Computed values

rev-vdW-DF2 run on cyclo[CH(O)CHCH2CH2CHCH]* → chd* + O* on Rh(100), chd: 1,3-cyclohexadiene (remark: this method missed its lab check) finished: energy barrier for the surface reaction from the adsorbed initial state = 0.87 eV